Relaxed structures from a DFT study of interstitial H at the Sb core of the 30° Shockley partial in AlSb (F-43m)

They can include metastable forms and reference structures, such as a clean host or a free molecule. Learned potentials proposed many of the starting structures, and made any amorphous part.

The defect in the dipole's cell (Al288HSb288, net moment 1 μB), relaxed in r2SCAN:
577
Lattice="23.3494 -21.4254 1.0394 22.1577 21.4254 -0.9375 0 0 17.4789" pbc="T T T"
Sb 13.614 10.255 -0.401
Al 16.157 11.135 -0.263
Al 31.296 11.146 -0.329
Sb 18.728 6.682 -0.213
Sb 26.311 6.669 -0.178
Al 21.258 7.563 -0.177
Al 28.826 7.556 -0.237
Sb 21.231 10.238 -0.19
Sb 28.792 10.229 -0.24
Al 23.757 11.124 -0.184
Sb 16.185 13.816 -0.233
Al 18.725 14.7 -0.154
Al 26.281 14.691 -0.176
Al 18.793 4.008 -0.143
Al 26.385 3.997 -0.119
Sb 23.761 13.801 -0.143
Sb 18.794 17.376 -0.06
Sb 26.319 17.37 -0.089
Al 24 0.435 0.037
Al 16.472 0.45 0.028
Al 21.332 18.283 -0.032
Sb 13.973 -0.473 0.088
Al 14.109 -3.148 0.278
Al 29.27 -3.116 0.252
Sb 31.913 -7.559 0.42
Sb 34.466 -3.907 0.416
Al 11.659 -6.788 0.492
Al 34.445 -6.611 0.523
Sb 11.65 -4.135 0.496
Sb 9.132 -7.622 0.646
Al 6.673 -3.151 0.786
H 10.114 -0.624 0.754
Al 37.027 -3.064 0.911
Sb 6.805 -0.462 0.977
Al 4.328 0.471 1.049
Sb 44.898 -0.462 1.174
Al 42.399 0.449 1.237
Sb 4.621 3.138 1.324
Sb 37.195 -0.405 1.369
Al 7.183 4.017 1.402
Sb 7.243 6.696 1.497
Al 37.58 4.078 1.617
Sb 37.622 6.74 1.655
Al 9.794 7.551 1.697
Sb 12.428 3.08 1.833
Sb 35.073 3.258 1.81
Al 32.587 7.62 1.804
Sb 32.567 10.281 1.831
Al 12.346 11.176 1.76
Sb 14.909 6.685 1.867
Sb 30.095 6.679 1.939
Sb 17.431 10.247 1.935
Al 14.961 4.007 1.951
Al 30.159 4.002 2.004
Sb 22.524 6.669 2.016
Al 17.447 7.57 1.958
Al 25.046 7.553 2.007
Sb 25.011 10.226 1.998
Al 19.965 11.131 1.993
Al 27.529 11.108 1.954
Sb 19.981 13.808 2.033
Sb 27.515 13.778 1.994
Sb 32.742 -0.452 2.118
Sb 20.071 3.114 2.063
Sb 27.653 3.107 2.068
Al 22.595 3.996 2.078
Al 22.509 14.7 2.052
Sb 22.567 17.376 2.145
Al 25.092 18.285 2.121
Sb 25.302 -0.459 2.215
Al 20.213 0.444 2.223
Al 27.813 0.435 2.179
Sb 17.694 -0.448 2.257
Al 12.786 0.457 2.29
Sb 20.403 -18.297 2.397
Al 22.923 -17.39 2.361
Sb 22.994 -14.715 2.442
Al 22.991 -6.687 2.445
Sb 22.928 -4.014 2.369
Al 17.862 -3.119 2.389
Al 25.45 -3.129 2.377
Al 17.973 -13.805 2.505
Al 25.521 -13.821 2.454
Sb 17.978 -11.134 2.529
Sb 25.548 -11.145 2.482
Al 28.08 -10.259 2.53
Al 20.494 -10.248 2.481
Sb 20.471 -7.574 2.46
Sb 28.074 -7.581 2.498
Al 15.412 -6.698 2.537
Sb 15.357 -4.021 2.475
Sb 30.565 -4.01 2.478
Al 33.092 -3.075 2.531
Sb 10.393 -0.666 2.47
Al 30.606 -6.686 2.58
Al 35.056 0.719 2.618
Sb 33.168 -11.177 2.688
Al 12.93 -10.273 2.662
Sb 12.908 -7.604 2.686
Sb 35.717 -7.552 2.74
Al 10.385 -3.314 2.71
Al 7.867 -6.77 2.853
Sb 7.87 -4.109 2.937
Al 38.267 -6.698 2.981
Sb 38.326 -4.02 3.071
Al 40.889 -3.143 3.172
Sb 3.104 -0.456 3.232
Al 8.089 0.485 3.181
Al 0.604 0.457 3.297
Sb 41.152 -0.473 3.402
Al 38.655 0.399 3.505
Sb 8.477 3.116 3.597
Sb 38.805 3.099 3.75
Sb 11.072 6.623 3.918
Al 36.366 7.615 3.855
Al 11.066 3.92 3.951
Al 33.87 4.179 4.005
Sb 33.829 6.819 3.995
Al 13.608 7.558 4.028
Sb 13.612 10.252 3.971
Al 31.309 11.131 4.04
Al 28.832 7.563 4.129
Sb 28.796 10.234 4.129
Al 16.153 11.139 4.109
Sb 16.175 13.823 4.141
Sb 16.256 3.113 4.173
Sb 31.427 3.107 4.175
Al 18.79 4.003 4.231
Al 26.386 3.995 4.247
Sb 18.724 6.677 4.158
Sb 26.318 6.669 4.188
Al 21.255 7.56 4.194
Sb 21.23 10.236 4.179
Al 23.756 11.123 4.186
Sb 23.763 13.8 4.226
Al 18.716 14.701 4.221
Al 26.283 14.691 4.196
Al 31.522 0.411 4.327
Sb 23.873 3.107 4.271
Sb 18.775 17.378 4.321
Sb 26.328 17.371 4.283
Al 21.311 18.283 4.342
Sb 21.523 -0.453 4.397
Sb 29.022 -0.46 4.407
Al 16.429 0.45 4.442
Al 24.031 0.437 4.385
Sb 24.169 -18.289 4.54
Al 21.655 -3.124 4.541
Al 19.147 -17.4 4.598
Al 26.705 -17.385 4.555
Sb 26.783 -14.708 4.641
Al 21.733 -13.823 4.634
Sb 24.26 -7.58 4.638
Al 19.206 -6.689 4.643
Sb 19.143 -4.017 4.569
Sb 26.731 -4.023 4.584
Al 29.257 -3.122 4.628
Sb 13.913 -0.469 4.561
Sb 19.216 -14.72 4.671
Al 29.322 -13.821 4.712
Sb 21.752 -11.145 4.662
Sb 29.36 -11.138 4.729
Al 16.718 -10.253 4.722
Al 24.276 -10.255 4.662
Sb 16.694 -7.582 4.705
Al 26.788 -6.696 4.668
Al 14.103 -3.143 4.669
Sb 14.211 -11.153 4.814
Al 31.901 -10.249 4.847
Sb 31.917 -7.555 4.789
Sb 34.484 -3.905 4.78
Al 11.638 -6.732 4.89
Al 34.452 -6.61 4.889
Sb 11.615 -4.05 4.933
Sb 9.132 -7.628 5.019
Al 6.691 -3.163 5.164
Al 35.114 0.718 5.234
Al 37.067 -3.097 5.26
Sb 6.888 -0.478 5.349
Al 4.389 0.465 5.418
Sb 44.831 -0.459 5.561
Al 42.33 0.45 5.639
Sb 37.429 -0.471 5.717
Sb 4.626 3.137 5.694
Al 7.179 4.024 5.773
Sb 7.242 6.702 5.866
Al 37.606 4.08 5.952
Sb 37.63 6.741 6.017
Sb 35.116 3.234 6.133
Al 9.793 7.556 6.066
Al 12.344 11.179 6.129
Sb 12.395 3.046 6.215
Sb 14.898 6.665 6.239
Al 32.581 7.623 6.209
Sb 32.567 10.28 6.217
Al 14.944 3.98 6.325
Al 30.149 4.005 6.341
Sb 30.088 6.68 6.308
Al 17.438 7.559 6.328
Sb 17.426 10.238 6.302
Al 27.531 11.106 6.325
Sb 20.085 3.116 6.43
Sb 27.644 3.107 6.437
Al 22.606 4 6.447
Sb 22.53 6.672 6.383
Al 25.051 7.554 6.373
Sb 25.012 10.226 6.366
Al 19.962 11.123 6.361
Sb 19.98 13.8 6.399
Sb 27.516 13.777 6.368
Al 22.507 14.695 6.419
Sb 32.959 -0.391 6.472
Sb 22.561 17.372 6.507
Al 25.082 18.285 6.484
Sb 17.778 -0.458 6.586
Sb 25.271 -0.463 6.599
Al 20.272 0.448 6.57
Al 27.771 0.434 6.576
Al 22.909 -17.388 6.734
Sb 22.924 -4.017 6.74
Al 25.445 -3.131 6.748
Sb 20.386 -18.295 6.771
Sb 22.988 -14.712 6.813
Al 25.515 -13.814 6.825
Sb 20.47 -7.575 6.831
Al 22.989 -6.689 6.816
Sb 15.389 -4.044 6.83
Sb 30.589 -3.987 6.842
Al 17.887 -3.13 6.75
Al 12.661 0.423 6.787
Al 17.979 -13.804 6.869
Sb 17.98 -11.134 6.899
Sb 25.548 -11.137 6.852
Al 20.495 -10.248 6.851
Al 28.082 -10.25 6.903
Sb 28.082 -7.57 6.869
Al 15.432 -6.718 6.898
Al 30.617 -6.669 6.947
Al 33.122 -3.04 6.889
Al 12.941 -10.311 7.012
Sb 12.938 -7.655 7.012
Sb 33.167 -11.174 7.057
Sb 35.712 -7.55 7.113
Al 7.869 -6.773 7.227
Al 10.373 -3.286 7.203
Sb 7.863 -4.112 7.327
Al 38.26 -6.694 7.362
Sb 38.306 -4.013 7.469
Al 40.866 -3.131 7.554
Sb 3.093 -0.455 7.566
Al 0.605 0.462 7.635
Al 7.996 0.487 7.611
Sb 10.368 -0.667 7.821
Sb 41.058 -0.454 7.82
Al 38.552 0.477 7.964
Sb 8.459 3.118 7.97
Sb 38.785 3.151 8.136
Al 36.368 7.598 8.225
Al 11.055 3.93 8.322
Al 33.867 4.052 8.348
Sb 11.065 6.63 8.287
Sb 13.612 10.253 8.338
Sb 33.855 6.722 8.354
Al 13.605 7.559 8.396
Al 31.296 11.134 8.412
Sb 16.28 3.115 8.536
Sb 31.39 3.132 8.534
Sb 18.732 6.685 8.525
Al 28.827 7.552 8.502
Sb 21.231 10.238 8.549
Sb 28.792 10.224 8.5
Al 16.155 11.133 8.476
Sb 16.182 13.814 8.506
Al 31.604 0.47 8.615
Sb 23.875 3.106 8.644
Al 18.805 4.013 8.595
Al 26.388 3.997 8.619
Sb 26.312 6.668 8.56
Al 21.262 7.565 8.562
Al 23.756 11.123 8.556
Sb 23.756 13.798 8.597
Al 18.721 14.699 8.585
Al 26.274 14.687 8.565
Sb 29.094 -0.451 8.743
Sb 18.786 17.375 8.679
Sb 26.299 17.363 8.651
Al 21.322 18.283 8.709
Sb 14.124 -0.494 8.843
Sb 21.51 -0.454 8.784
Al 24.015 0.435 8.772
Al 16.579 0.458 8.769
Sb 24.168 -18.286 8.905
Al 26.703 -17.381 8.92
Sb 19.145 -4.02 8.945
Al 21.655 -3.125 8.915
Al 19.145 -17.392 8.976
Sb 19.212 -14.713 9.045
Sb 26.781 -14.705 9.007
Al 21.731 -13.819 9.007
Sb 21.753 -11.142 9.034
Al 24.277 -10.251 9.034
Sb 24.264 -7.575 9.009
Al 19.204 -6.693 9.017
Al 26.793 -6.689 9.037
Sb 26.739 -4.014 8.952
Al 14.146 -3.176 9.025
Al 29.269 -3.117 8.991
Al 29.322 -13.825 9.085
Sb 29.359 -11.142 9.101
Al 16.713 -10.263 9.095
Sb 16.692 -7.591 9.081
Sb 14.203 -11.163 9.191
Al 31.898 -10.249 9.217
Sb 31.912 -7.554 9.16
Al 11.688 -6.879 9.234
Sb 11.718 -4.248 9.244
Sb 34.465 -3.905 9.155
Al 34.445 -6.609 9.262
Sb 9.138 -7.636 9.386
Al 6.644 -3.152 9.528
Al 37.027 -3.063 9.651
Sb 6.696 -0.461 9.717
Al 4.247 0.489 9.802
Sb 44.879 -0.462 9.918
Al 42.386 0.451 9.979
Sb 37.198 -0.403 10.109
Sb 4.608 3.146 10.068
Al 7.178 4.012 10.152
Sb 7.238 6.693 10.242
Al 37.58 4.078 10.359
Sb 37.621 6.739 10.4
Al 9.789 7.557 10.437
Al 32.587 7.612 10.544
Al 12.344 11.178 10.498
Sb 12.445 3.078 10.555
Sb 35.073 3.257 10.55
Sb 14.914 6.686 10.603
Sb 32.57 10.271 10.571
Al 14.975 4.009 10.684
Al 30.159 3.999 10.744
Sb 30.094 6.675 10.679
Al 17.451 7.572 10.696
Al 25.051 7.557 10.746
Sb 17.431 10.249 10.674
Sb 25.015 10.23 10.736
Al 19.965 11.131 10.732
Al 27.533 11.113 10.693
Sb 27.524 13.784 10.73
Sb 10.447 -0.679 10.761
Sb 20.084 3.117 10.801
Sb 27.652 3.106 10.809
Al 22.604 4.002 10.817
Sb 22.53 6.674 10.754
Sb 19.978 13.808 10.772
Al 22.506 14.698 10.791
Sb 32.741 -0.451 10.858
Al 27.812 0.434 10.921
Sb 22.555 17.374 10.885
Al 25.077 18.281 10.861
Sb 17.77 -0.454 10.993
Sb 25.301 -0.458 10.959
Al 12.835 0.45 10.954
Al 20.265 0.45 10.964
Sb 20.396 -18.295 11.138
Al 22.915 -17.386 11.103
Sb 22.93 -4.014 11.112
Al 17.891 -3.127 11.128
Al 25.451 -3.128 11.118
Sb 22.989 -14.711 11.183
Al 17.973 -13.806 11.246
Al 25.516 -13.818 11.196
Sb 25.545 -11.142 11.223
Al 20.494 -10.248 11.223
Sb 20.472 -7.575 11.203
Sb 28.071 -7.579 11.24
Al 22.991 -6.687 11.187
Sb 15.395 -4.045 11.215
Sb 30.564 -4.008 11.218
Sb 17.978 -11.135 11.273
Al 28.078 -10.256 11.274
Al 15.432 -6.719 11.275
Al 30.605 -6.685 11.32
Al 33.091 -3.075 11.271
Sb 33.166 -11.172 11.427
Al 12.945 -10.318 11.402
Sb 12.942 -7.663 11.423
Al 10.409 -3.301 11.356
Al 35.056 0.718 11.359
Sb 35.716 -7.551 11.479
Al 7.877 -6.758 11.586
Al 38.266 -6.698 11.72
Sb 7.89 -4.094 11.657
Sb 38.325 -4.019 11.812
Al 8.17 0.445 11.784
Al 40.887 -3.142 11.914
Sb 3.062 -0.461 11.982
Al 0.573 0.462 12.046
Sb 41.15 -0.473 12.148
Al 38.653 0.399 12.25
Sb 8.509 3.078 12.316
Sb 38.803 3.1 12.494
Sb 11.077 6.628 12.648
Al 36.367 7.612 12.605
Al 11.084 3.928 12.669
Al 33.869 4.178 12.746
Sb 33.829 6.817 12.737
Sb 13.614 10.256 12.708
Al 13.613 7.563 12.762
Al 16.155 11.142 12.848
Al 31.309 11.131 12.776
Sb 16.27 3.12 12.906
Sb 31.426 3.107 12.916
Sb 18.731 6.683 12.896
Sb 26.318 6.67 12.928
Al 21.26 7.564 12.933
Al 28.833 7.563 12.868
Sb 21.234 10.24 12.918
Sb 28.797 10.234 12.867
Al 23.759 11.127 12.925
Sb 16.176 13.825 12.88
Al 26.288 14.695 12.93
Sb 23.874 3.108 13.013
Al 18.801 4.009 12.966
Al 26.386 3.996 12.987
Sb 23.767 13.804 12.963
Al 18.717 14.702 12.961
Sb 26.336 17.375 13.012
Al 24.035 0.438 13.136
Al 31.521 0.411 13.069
Al 16.478 0.456 13.141
Sb 18.775 17.378 13.063
Al 21.312 18.283 13.086
Sb 13.986 -0.48 13.198
Sb 21.528 -0.451 13.158
Sb 29.02 -0.46 13.15
Sb 24.163 -18.286 13.281
Al 19.144 -17.399 13.341
Al 26.7 -17.381 13.298
Sb 19.149 -4.016 13.32
Sb 26.73 -4.021 13.327
Al 21.659 -3.122 13.287
Sb 19.214 -14.719 13.415
Sb 26.78 -14.706 13.383
Al 21.73 -13.821 13.377
Sb 21.75 -11.144 13.406
Al 24.274 -10.254 13.405
Sb 24.259 -7.578 13.381
Al 19.208 -6.689 13.389
Al 26.787 -6.694 13.41
Al 14.117 -3.155 13.385
Al 29.256 -3.122 13.369
Al 29.322 -13.824 13.456
Sb 29.36 -11.141 13.471
Al 16.719 -10.254 13.468
Sb 16.697 -7.584 13.457
Sb 31.916 -7.555 13.529
Sb 34.483 -3.905 13.52
Sb 14.212 -11.156 13.574
Al 31.9 -10.249 13.588
Al 11.651 -6.758 13.587
Al 34.451 -6.61 13.629
Sb 11.635 -4.086 13.575
Sb 9.136 -7.628 13.75
Al 6.699 -3.151 13.881
Al 37.066 -3.098 14.001
Sb 6.928 -0.465 14.006
Al 35.114 0.718 13.974
Al 4.407 0.463 14.124
Sb 44.827 -0.46 14.316
Al 42.327 0.45 14.387
Sb 4.639 3.132 14.425
Sb 37.428 -0.473 14.46
Al 7.204 3.994 14.497
Sb 7.252 6.68 14.598
Al 37.606 4.081 14.697
Sb 37.63 6.742 14.766
Al 9.798 7.549 14.802
Sb 12.426 3.092 14.929
Sb 35.116 3.234 14.874
Al 32.581 7.629 14.949
Al 12.345 11.178 14.868
Sb 14.91 6.685 14.974
Sb 30.089 6.683 15.048
Sb 17.433 10.247 15.041
Sb 32.566 10.288 14.957
Al 14.965 4.007 15.057
Al 30.149 4.008 15.081
Sb 22.529 6.672 15.124
Al 17.448 7.57 15.065
Al 25.05 7.554 15.113
Sb 25.013 10.227 15.106
Al 19.967 11.129 15.101
Al 27.531 11.108 15.063
Sb 19.986 13.805 15.138
Sb 27.516 13.778 15.102
Sb 32.959 -0.392 15.212
Sb 20.08 3.117 15.172
Sb 27.644 3.108 15.179
Al 22.602 3.999 15.188
Al 22.514 14.699 15.157
Sb 22.575 17.376 15.246
Al 25.1 18.286 15.219
Sb 25.27 -0.461 15.348
Sb 17.74 -0.45 15.34
Al 20.246 0.447 15.32
Al 27.77 0.435 15.32
Al 12.719 0.462 15.338
Sb 20.386 -18.296 15.512
Al 22.909 -17.388 15.477
Sb 22.924 -4.015 15.488
Al 17.874 -3.122 15.491
Al 25.444 -3.13 15.492
Sb 22.988 -14.712 15.555
Al 17.978 -13.802 15.614
Al 25.515 -13.815 15.568
Sb 17.979 -11.131 15.646
Sb 25.548 -11.138 15.592
Al 20.494 -10.246 15.595
Al 28.082 -10.25 15.643
Sb 20.468 -7.573 15.578
Sb 28.083 -7.57 15.608
Al 15.421 -6.705 15.64
Al 22.988 -6.688 15.56
Sb 15.373 -4.03 15.574
Sb 30.59 -3.987 15.583
Al 33.122 -3.041 15.629
Al 30.618 -6.67 15.688
Sb 10.363 -0.665 15.697
Sb 33.169 -11.179 15.796
Al 12.933 -10.283 15.76
Sb 12.918 -7.619 15.76
Al 10.373 -3.298 15.805
Sb 35.713 -7.551 15.852
Al 7.868 -6.77 15.958
Sb 7.865 -4.11 16.046
Al 38.26 -6.694 16.102
Sb 38.307 -4.013 16.209
Al 40.867 -3.132 16.296
Sb 3.139 -0.455 16.297
Al 8.068 0.483 16.298
Al 0.637 0.458 16.375
Sb 41.057 -0.456 16.566
Al 38.552 0.475 16.706
Sb 8.485 3.111 16.707
Sb 38.787 3.149 16.876
Sb 11.073 6.626 17.025
Al 36.363 7.614 16.968
Al 11.074 3.924 17.055
Al 33.868 4.056 17.088
Sb 33.854 6.728 17.094
Al 13.61 7.561 17.135
Sb 16.263 3.116 17.277
Sb 31.391 3.134 17.274
Al 31.606 0.472 17.355
Sb 23.87 3.106 17.385
Sb 21.488 -0.452 17.532
Sb 29.098 -0.45 17.483
Sb 24.179 -18.289 17.642
Al 19.146 -17.393 17.717
Al 26.716 -17.388 17.655
Sb 26.788 -14.711 17.744
Al 21.732 -13.82 17.748
Sb 24.266 -7.576 17.749
Sb 19.128 -4.012 17.689
Sb 26.741 -4.014 17.692
Al 21.643 -3.123 17.657
Sb 19.214 -14.715 17.786
Al 29.329 -13.833 17.814
Sb 21.755 -11.143 17.774
Sb 29.362 -11.148 17.835
Al 16.707 -10.252 17.837
Al 24.279 -10.252 17.774
Sb 16.679 -7.579 17.826
Al 19.194 -6.686 17.759
Al 26.794 -6.689 17.777
Sb 14.193 -11.141 17.937
Al 31.901 -10.253 17.955
